Computed values

a free-standing (001) film of 6 cation layers cut from antipolar orthorhombic (Pbca) Hf0.5Zr0.5O2, indexed on a 10.0 × 5.2 × 5.1 Å cell, Hf and Zr in alternate planes, bare, doped with 2 N for O and 1 O vacancy per 53 Å² cell, dopants in the second cation layer / LDA on r2SCAN+rVV10 geometries (remark: not checked against measurements; includes a lasting rearrangement of the host; includes a move of the O vacancy to the surface) / nitrogen doping energy ΔE for film + NH₃ → doped film + H₂O 2.650 eV per N / doping-induced change in the vacuum level difference (dopant-side surface minus opposite surface) 0.53 eV
m-ZrO₂ (1̄11) slab in vacuum (P21/c, 6 cation layers), with 2 H2O taken up on each face, doped with 2 N for O and 1 O vacancy per 44 Å² cell, dopants in the second cation layer / r2SCAN on r2SCAN+rVV10 geometries (remark: not checked against measurements) / nitrogen doping energy ΔE for film + NH₃ → doped film + H₂O 3.150 eV per N
m-HfO₂ (1̄11) slab in vacuum (P21/c, 6 cation layers), with 2 H2O taken up on each face, doped with 2 N for O and 1 O vacancy per 44 Å² cell, dopants in the outermost cation layer / r2SCAN+rVV10 (remark: not checked against measurements) / nitrogen doping energy ΔE for film + NH₃ → doped film + H₂O 1.209 eV per N